- In3GaAl2N6 (P3m1), neutral In-on-Al antisite (site 2 of 2), 36-atom cell, from the pure elements: PBEsol ΔEf 2.44 eV